First-principles data

Mg in fcc Rh: grain-boundary diffusion, Σ9 (221)[1-10] symmetric tilt
functional: RPBE
remark: the same calculation in r2SCAN missed its lab check
segregation energy relative to the most stable site in bulk Rh (negative = favourable): -0.16 eV